Relaxed structures from a DFT study of As on Ge's site at the perfect screw dislocation in Ge (Fd-3m)

They can include metastable forms and reference structures, such as a clean host or a free molecule. Learned potentials proposed many of the starting structures, and made any amorphous part.

The defect in the dipole's cell (AsGe575, charge +1), relaxed in r2SCAN:
576
Lattice="21.2816 -19.7002 2.0054 20.7081 19.7002 -2.014 0 0 16.0607" pbc="T T T"
Ge 30.171 10.253 -1.005
Ge 27.838 9.481 -0.773
Ge 13.868 6.903 -0.661
Ge 13.872 9.361 -0.727
Ge 25.52 6.194 -0.56
Ge 16.189 10.205 -0.585
Ge 23.175 10.285 -0.567
Ge 16.189 12.666 -0.552
Ge 25.488 13.589 -0.608
Ge 18.554 6.138 -0.489
Ge 20.868 6.983 -0.478
Ge 20.858 9.442 -0.524
Ge 23.168 12.747 -0.516
Ge 18.504 13.505 -0.475
Ge 18.587 3.681 -0.343
Ge 18.481 15.963 -0.339
Ge 20.786 16.82 -0.317
Ge 20.722 19.275 -0.06
Ge 14.191 -0.474 0.048
Ge 16.448 0.38 -0.033
Ge 40.819 0.402 -0.002
Ge 5.841 0.471 0.081
Ge 30.062 0.542 0.303
Ge 25.749 -3.666 0.41
Ge 14.116 -2.938 0.372
Ge 5.716 2.92 0.37
Ge 36.108 3.64 0.381
Ge 28.068 -2.822 0.557
As 33.769 2.743 0.552
Ge 8.049 3.67 0.626
Ge 11.827 -6.295 0.746
Ge 11.837 -3.875 0.667
Ge 8.047 6.149 0.73
Ge 30.462 -6.972 0.869
Ge 31.342 6.979 0.874
Ge 10.36 9.419 1.008
Ge 31.359 9.44 0.95
Ge 9.474 -6.986 1.083
Ge 10.362 6.952 1.089
Ge 32.776 -6.171 1.226
Ge 28.992 6.281 1.218
Ge 12.697 10.192 1.233
Ge 32.773 -3.69 1.334
Ge 28.979 3.862 1.299
Ge 26.676 10.29 1.286
Ge 26.675 12.758 1.346
Ge 7.066 -2.776 1.437
Ge 12.754 2.798 1.403
Ge 15.051 6.107 1.396
Ge 17.363 9.401 1.439
Ge 24.35 9.471 1.423
Ge 15.012 13.485 1.44
Ge 15.072 3.645 1.549
Ge 22.041 6.167 1.537
Ge 17.371 6.942 1.491
Ge 24.356 7.012 1.458
Ge 19.68 10.242 1.483
Ge 19.67 12.701 1.527
Ge 21.984 13.545 1.516
Ge 4.751 -3.643 1.56
Ge 35.105 -2.939 1.575
Ge 26.702 2.917 1.59
Ge 10.756 -0.568 1.672
Ge 19.76 2.857 1.701
Ge 22.066 3.708 1.678
Ge 21.952 16.002 1.66
Ge 34.997 -0.486 1.888
Ge 26.629 0.453 1.913
Ge 17.541 -0.453 2.036
Ge 24.371 -0.4 1.994
Ge 2.295 0.438 1.984
Ge 12.972 0.37 1.963
Ge 19.841 0.403 1.982
Ge 37.315 0.37 1.979
Ge 6.976 -0.341 2.112
Ge 20.045 -16.843 2.27
Ge 22.35 -15.984 2.294
Ge 22.234 -3.701 2.302
Ge 17.595 -2.91 2.277
Ge 24.539 -2.846 2.347
Ge 22.323 -13.526 2.431
Ge 19.953 -7.002 2.438
Ge 22.269 -6.159 2.448
Ge 15.288 -3.754 2.382
Ge 37.251 2.813 2.359
Ge 4.546 3.74 2.384
Ge 17.662 -12.77 2.473
Ge 24.638 -12.685 2.508
Ge 17.646 -10.305 2.526
Ge 24.635 -10.225 2.542
Ge 19.966 -9.464 2.482
Ge 15.302 -6.211 2.522
Ge 15.327 -13.589 2.565
Ge 26.955 -6.924 2.619
Ge 10.626 -2.893 2.613
Ge 12.986 -9.493 2.735
Ge 26.952 -9.382 2.684
Ge 12.989 -7.043 2.741
Ge 29.308 -3.657 2.693
Ge 29.293 -6.13 2.813
Ge 9.201 3.007 2.761
Ge 32.509 3.694 2.757
Ge 32.545 6.158 2.808
Ge 30.093 0.586 2.941
Ge 9.105 0.597 3.045
Ge 30.173 10.268 3.018
Ge 33.981 -7.054 3.232
Ge 8.299 -6.131 3.162
Ge 30.162 2.996 3.228
Ge 11.55 6.114 3.168
Ge 8.317 -3.656 3.281
Ge 11.554 3.643 3.313
Ge 27.84 7.022 3.291
Ge 13.865 9.398 3.296
Ge 27.843 9.482 3.274
Ge 31.617 -2.897 3.363
Ge 13.873 6.932 3.362
Ge 16.19 10.215 3.429
Ge 23.172 10.277 3.446
Ge 25.484 13.577 3.394
Ge 18.546 6.13 3.523
Ge 25.52 6.2 3.463
Ge 20.862 6.976 3.533
Ge 20.854 9.434 3.488
Ge 16.181 12.674 3.46
Ge 23.166 12.737 3.495
Ge 18.497 13.514 3.541
Ge 36.282 -3.754 3.585
Ge 3.547 -2.839 3.629
Ge 16.263 2.818 3.617
Ge 25.538 3.743 3.594
Ge 38.592 -2.915 3.689
Ge 23.234 2.892 3.709
Ge 18.575 3.67 3.669
Ge 18.473 15.974 3.68
Ge 20.778 16.825 3.704
Ge 38.542 -0.458 3.934
Ge 27.96 -0.348 3.867
Ge 3.382 -0.395 3.981
Ge 21.003 -0.422 4.021
Ge 16.309 0.371 3.988
Ge 23.285 0.438 3.991
Ge 33.958 0.36 4.014
Ge 40.842 0.401 3.984
Ge 20.698 19.278 3.984
Ge 13.99 -0.49 4.098
Ge 5.639 0.458 4.063
Ge 23.524 -16.81 4.273
Ge 18.86 -16.026 4.308
Ge 18.764 -3.731 4.302
Ge 21.07 -2.877 4.278
Ge 31.744 -0.576 4.311
Ge 21.153 -12.721 4.449
Ge 18.791 -6.189 4.439
Ge 25.739 -3.644 4.421
Ge 14.113 -2.938 4.387
Ge 5.714 2.921 4.388
Ge 36.077 3.651 4.43
Ge 18.835 -13.567 4.461
Ge 25.809 -13.504 4.518
Ge 21.141 -10.26 4.492
Ge 23.461 -9.418 4.534
Ge 16.477 -7.026 4.517
Ge 23.452 -6.956 4.482
Ge 28.056 -2.782 4.54
Ge 14.174 -12.776 4.632
Ge 16.484 -9.486 4.552
Ge 25.772 -6.111 4.579
Ge 11.78 -3.687 4.643
Ge 33.772 2.783 4.59
Ge 28.13 -12.688 4.693
Ge 14.168 -10.321 4.693
Ge 28.13 -10.231 4.707
Ge 11.782 -6.166 4.748
Ge 7.993 3.859 4.683
Ge 8.002 6.278 4.761
Ge 30.466 -6.989 4.891
Ge 31.346 6.959 4.901
Ge 30.459 -9.449 4.963
Ge 10.365 9.427 5.024
Ge 31.355 9.427 4.963
Ge 9.467 -6.966 5.11
Ge 10.357 6.966 5.098
Ge 32.821 -6.301 5.226
Ge 29.034 6.154 5.249
Ge 32.831 -3.882 5.306
Ge 12.694 10.209 5.28
Ge 26.658 10.315 5.301
Ge 7.076 -2.818 5.418
Ge 29.028 3.677 5.369
Ge 15.051 6.091 5.409
Ge 24.343 9.471 5.439
Ge 26.658 12.771 5.366
Ge 12.765 2.76 5.45
Ge 17.37 6.937 5.507
Ge 24.346 7.012 5.475
Ge 17.363 9.399 5.452
Ge 19.683 10.24 5.496
Ge 19.675 12.701 5.536
Ge 15.016 13.48 5.466
Ge 21.991 13.548 5.528
Ge 4.758 -3.663 5.561
Ge 35.11 -2.944 5.597
Ge 26.699 2.918 5.611
Ge 15.081 3.623 5.569
Ge 22.032 6.171 5.551
Ge 9.074 0.549 5.686
Ge 19.752 2.858 5.712
Ge 22.058 3.713 5.69
Ge 21.964 16.008 5.67
Ge 35.19 -0.482 5.922
Ge 26.828 0.47 5.896
Ge 17.535 -0.457 6
Ge 6.859 -0.389 5.976
Ge 24.509 -0.392 6.004
Ge 19.817 0.403 5.97
Ge 37.446 0.373 6.002
Ge 12.855 0.325 6.127
Ge 2.291 0.435 6.052
Ge 20.044 -16.847 6.278
Ge 22.351 -15.995 6.301
Ge 22.246 -3.69 6.322
Ge 17.587 -2.911 6.283
Ge 22.328 -13.535 6.444
Ge 15.283 -3.76 6.4
Ge 24.558 -2.838 6.374
Ge 37.286 2.817 6.359
Ge 4.541 3.739 6.396
Ge 17.663 -12.753 6.495
Ge 24.644 -12.693 6.522
Ge 17.653 -10.293 6.545
Ge 19.972 -9.453 6.501
Ge 19.961 -6.994 6.458
Ge 15.302 -6.218 6.529
Ge 22.277 -6.149 6.466
Ge 15.344 -13.59 6.601
Ge 24.633 -10.234 6.557
Ge 26.949 -6.953 6.626
Ge 9.203 2.873 6.628
Ge 12.98 -9.493 6.721
Ge 26.959 -9.419 6.691
Ge 12.979 -7.033 6.705
Ge 29.268 -3.665 6.676
Ge 32.5 3.643 6.719
Ge 29.273 -6.136 6.82
Ge 10.628 -3.021 6.777
Ge 32.528 6.117 6.835
Ge 31.719 -0.62 6.95
Ge 30.171 10.253 7.031
Ge 10.726 -0.612 7.061
Ge 8.278 -6.126 7.189
Ge 31.62 -3.031 7.228
Ge 11.53 6.108 7.175
Ge 33.976 -7.034 7.299
Ge 8.277 -3.657 7.33
Ge 11.513 3.634 7.297
Ge 27.829 7.031 7.258
Ge 13.873 9.361 7.304
Ge 27.837 9.482 7.258
Ge 30.194 2.872 7.385
Ge 13.868 6.903 7.37
Ge 16.189 10.204 7.444
Ge 25.488 13.589 7.423
Ge 18.554 6.138 7.541
Ge 25.519 6.194 7.471
Ge 20.858 9.442 7.507
Ge 23.176 10.285 7.464
Ge 16.19 12.664 7.476
Ge 23.168 12.746 7.514
Ge 36.282 -3.763 7.597
Ge 3.569 -2.842 7.634
Ge 16.283 2.826 7.644
Ge 25.529 3.738 7.616
Ge 20.869 6.982 7.553
Ge 18.504 13.505 7.555
Ge 38.586 -2.914 7.716
Ge 23.223 2.891 7.716
Ge 18.588 3.681 7.689
Ge 18.482 15.963 7.689
Ge 20.786 16.82 7.713
Ge 33.85 0.319 7.871
Ge 38.537 -0.461 7.997
Ge 3.523 -0.394 8.003
Ge 20.979 -0.423 8.009
Ge 27.848 -0.392 8.028
Ge 16.449 0.38 7.997
Ge 23.279 0.435 7.956
Ge 40.818 0.403 8.028
Ge 20.724 19.275 7.968
Ge 14.191 -0.474 8.079
Ge 5.841 0.47 8.111
Ge 23.515 -16.807 8.297
Ge 18.879 -16.021 8.325
Ge 18.755 -3.726 8.314
Ge 21.061 -2.876 8.289
Ge 30.065 0.546 8.318
Ge 25.749 -3.666 8.44
Ge 14.116 -2.938 8.403
Ge 5.715 2.919 8.4
Ge 36.076 3.626 8.423
Ge 18.845 -13.564 8.472
Ge 25.811 -13.503 8.543
Ge 21.158 -12.72 8.46
Ge 21.145 -10.262 8.506
Ge 23.462 -9.421 8.548
Ge 16.467 -7.028 8.534
Ge 23.452 -6.962 8.498
Ge 18.782 -6.186 8.453
Ge 14.151 -12.771 8.647
Ge 16.476 -9.488 8.568
Ge 25.772 -6.127 8.592
Ge 28.068 -2.82 8.585
Ge 33.764 2.752 8.555
Ge 14.148 -10.303 8.707
Ge 11.837 -3.875 8.698
Ge 8.048 3.67 8.656
Ge 28.124 -12.666 8.76
Ge 28.126 -10.213 8.753
Ge 11.827 -6.295 8.778
Ge 8.047 6.149 8.76
Ge 30.462 -6.974 8.899
Ge 31.349 6.971 8.914
Ge 30.463 -9.441 8.979
Ge 10.36 9.418 9.038
Ge 31.36 9.433 8.984
Ge 9.474 -6.985 9.114
Ge 10.361 6.951 9.119
Ge 28.996 6.278 9.248
Ge 32.777 -6.173 9.257
Ge 28.983 3.859 9.33
Ge 12.697 10.191 9.265
Ge 26.677 10.289 9.319
Ge 32.777 -3.695 9.359
Ge 12.754 2.798 9.433
Ge 15.051 6.107 9.427
Ge 26.675 12.757 9.377
Ge 7.066 -2.777 9.468
Ge 17.371 6.941 9.522
Ge 24.356 7.011 9.491
Ge 17.363 9.4 9.47
Ge 24.35 9.471 9.454
Ge 19.68 10.242 9.513
Ge 15.015 13.478 9.472
Ge 21.984 13.544 9.547
Ge 4.751 -3.643 9.591
Ge 35.11 -2.946 9.61
Ge 26.705 2.918 9.622
Ge 15.072 3.645 9.58
Ge 22.041 6.167 9.569
Ge 19.671 12.7 9.557
Ge 10.755 -0.568 9.702
Ge 19.761 2.857 9.734
Ge 22.068 3.708 9.712
Ge 21.952 16.002 9.69
Ge 34.994 -0.498 9.893
Ge 26.63 0.454 9.943
Ge 24.372 -0.399 10.024
Ge 2.296 0.438 10.014
Ge 12.972 0.369 9.994
Ge 19.842 0.403 10.013
Ge 37.309 0.371 10.007
Ge 17.541 -0.454 10.066
Ge 6.976 -0.342 10.143
Ge 20.046 -16.842 10.3
Ge 22.35 -15.984 10.324
Ge 22.235 -3.7 10.333
Ge 17.595 -2.91 10.308
Ge 15.288 -3.755 10.413
Ge 24.54 -2.845 10.377
Ge 37.265 2.82 10.372
Ge 4.546 3.74 10.415
Ge 22.324 -13.526 10.461
Ge 17.66 -12.764 10.504
Ge 24.638 -12.685 10.538
Ge 19.968 -9.46 10.512
Ge 19.955 -7.001 10.468
Ge 22.27 -6.157 10.478
Ge 15.34 -13.607 10.597
Ge 17.65 -10.303 10.557
Ge 24.635 -10.225 10.573
Ge 26.955 -6.923 10.649
Ge 15.302 -6.212 10.553
Ge 10.626 -2.893 10.644
Ge 26.952 -9.382 10.714
Ge 29.308 -3.657 10.722
Ge 32.543 3.64 10.697
Ge 12.986 -9.496 10.766
Ge 12.99 -7.045 10.771
Ge 29.294 -6.13 10.842
Ge 9.201 3.006 10.791
Ge 32.549 6.108 10.836
Ge 30.092 0.593 10.956
Ge 9.105 0.597 11.076
Ge 30.178 10.259 11.053
Ge 8.3 -6.134 11.195
Ge 30.196 3 11.248
Ge 11.55 6.113 11.198
Ge 33.982 -7.055 11.263
Ge 8.317 -3.657 11.312
Ge 11.553 3.642 11.343
Ge 27.844 7.018 11.321
Ge 13.865 9.398 11.327
Ge 27.845 9.479 11.305
Ge 31.62 -2.899 11.386
Ge 13.873 6.932 11.392
Ge 25.484 13.576 11.425
Ge 25.523 6.199 11.495
Ge 20.854 9.434 11.519
Ge 16.19 10.212 11.461
Ge 23.172 10.277 11.477
Ge 16.183 12.671 11.492
Ge 23.166 12.736 11.525
Ge 36.288 -3.764 11.611
Ge 16.263 2.817 11.647
Ge 25.546 3.742 11.628
Ge 18.546 6.13 11.554
Ge 20.862 6.975 11.564
Ge 18.498 13.513 11.572
Ge 38.594 -2.918 11.719
Ge 3.547 -2.839 11.66
Ge 23.239 2.892 11.742
Ge 18.575 3.67 11.7
Ge 18.475 15.973 11.71
Ge 20.78 16.824 11.735
Ge 27.966 -0.346 11.893
Ge 38.546 -0.46 11.953
Ge 3.382 -0.395 12.011
Ge 16.309 0.371 12.018
Ge 23.287 0.438 12.022
Ge 33.97 0.359 12.024
Ge 40.844 0.4 12.014
Ge 20.699 19.278 12.013
Ge 13.99 -0.49 12.129
Ge 21.004 -0.422 12.052
Ge 5.639 0.458 12.094
Ge 23.524 -16.809 12.303
Ge 18.868 -16.027 12.342
Ge 18.764 -3.731 12.333
Ge 21.07 -2.877 12.308
Ge 31.752 -0.572 12.314
Ge 14.113 -2.939 12.417
Ge 5.714 2.921 12.418
Ge 36.077 3.65 12.441
Ge 18.838 -13.567 12.488
Ge 25.809 -13.503 12.548
Ge 21.154 -12.72 12.479
Ge 21.143 -10.259 12.522
Ge 16.476 -7.029 12.547
Ge 23.453 -6.955 12.512
Ge 18.791 -6.189 12.469
Ge 25.741 -3.642 12.451
Ge 16.482 -9.488 12.58
Ge 23.462 -9.417 12.565
Ge 25.773 -6.11 12.609
Ge 28.057 -2.78 12.567
Ge 33.77 2.785 12.591
Ge 14.167 -12.786 12.652
Ge 28.13 -12.688 12.723
Ge 14.167 -10.33 12.721
Ge 28.13 -10.231 12.738
Ge 11.78 -3.688 12.674
Ge 7.993 3.859 12.713
Ge 11.782 -6.167 12.778
Ge 8.002 6.279 12.791
Ge 30.467 -6.988 12.92
Ge 31.36 6.936 12.919
Ge 30.459 -9.449 12.993
Ge 31.362 9.409 12.997
Ge 9.469 -6.972 13.143
Ge 10.357 6.966 13.128
Ge 10.365 9.427 13.055
Ge 32.822 -6.301 13.257
Ge 32.831 -3.879 13.333
Ge 29.042 6.15 13.278
Ge 12.694 10.209 13.31
Ge 26.658 10.314 13.33
Ge 7.076 -2.818 13.448
Ge 29.052 3.671 13.385
Ge 15.05 6.09 13.44
Ge 26.659 12.77 13.396
Ge 12.764 2.759 13.481
Ge 17.37 6.936 13.538
Ge 24.347 7.012 13.505
Ge 17.363 9.398 13.484
Ge 24.344 9.471 13.47
Ge 19.682 10.24 13.526
Ge 15.016 13.48 13.497
Ge 4.758 -3.663 13.592
Ge 35.113 -2.956 13.623
Ge 26.717 2.917 13.643
Ge 15.081 3.623 13.599
Ge 22.033 6.171 13.582
Ge 19.675 12.701 13.568
Ge 21.991 13.548 13.558
Ge 9.074 0.549 13.717
Ge 19.753 2.858 13.743
Ge 22.058 3.713 13.72
Ge 21.964 16.008 13.701
Ge 35.204 -0.49 13.923
Ge 26.833 0.468 13.924
Ge 17.535 -0.457 14.031
Ge 6.859 -0.389 14.006
Ge 24.512 -0.391 14.034
Ge 19.818 0.403 14
Ge 37.457 0.364 14.026
Ge 2.292 0.435 14.083
Ge 12.855 0.325 14.157
Ge 20.049 -16.847 14.308
Ge 22.355 -15.994 14.335
Ge 17.587 -2.911 14.313
Ge 15.283 -3.761 14.431
Ge 22.246 -3.689 14.352
Ge 24.559 -2.837 14.403
Ge 37.286 2.807 14.362
Ge 4.543 3.74 14.428
Ge 22.33 -13.534 14.474
Ge 17.664 -12.752 14.521
Ge 19.972 -9.453 14.531
Ge 19.961 -6.994 14.487
Ge 22.277 -6.149 14.496
Ge 15.346 -13.591 14.62
Ge 24.645 -12.691 14.553
Ge 17.653 -10.293 14.573
Ge 24.635 -10.232 14.587
Ge 15.301 -6.219 14.559
Ge 12.979 -9.496 14.747
Ge 26.961 -9.416 14.721
Ge 12.979 -7.035 14.735
Ge 26.951 -6.949 14.657
Ge 29.27 -3.658 14.705
Ge 9.203 2.873 14.658
Ge 32.508 3.621 14.736
Ge 29.277 -6.132 14.85
Ge 10.628 -3.022 14.807
Ge 32.539 6.11 14.873
Ge 31.695 -0.607 14.952
Ge 10.726 -0.612 15.091
Ge 8.279 -6.127 15.218
Ge 11.53 6.108 15.206
Ge 33.976 -7.033 15.33
Ge 31.627 -3.025 15.259
Ge 11.513 3.634 15.327
Ge 27.832 7.03 15.283
Ge 8.277 -3.657 15.36
Ge 30.194 2.862 15.426
Ge 36.283 -3.763 15.628
Ge 25.534 3.737 15.641
Ge 38.587 -2.916 15.747
Ge 3.569 -2.842 15.664
Ge 16.282 2.826 15.673
Ge 23.227 2.891 15.745
Ge 33.855 0.254 15.892
Ge 38.539 -0.463 16.027
Ge 3.523 -0.394 16.034
Ge 20.979 -0.422 16.039
Ge 23.28 0.434 15.986
Ge 27.845 -0.394 16.06
Ge 23.517 -16.807 16.329
Ge 18.755 -3.726 16.344
Ge 21.062 -2.876 16.319
Ge 18.881 -16.02 16.357
Ge 18.844 -13.563 16.498
Ge 21.158 -12.72 16.49
Ge 21.145 -10.262 16.535
Ge 23.451 -6.962 16.528
Ge 18.782 -6.186 16.483
Ge 25.812 -13.502 16.573
Ge 16.476 -9.488 16.597
Ge 23.462 -9.421 16.578
Ge 16.467 -7.028 16.564
Ge 25.772 -6.127 16.623
Ge 14.154 -12.766 16.664
Ge 14.147 -10.298 16.735
Ge 28.125 -12.666 16.79
Ge 28.127 -10.212 16.784
Ge 30.464 -9.44 17.009
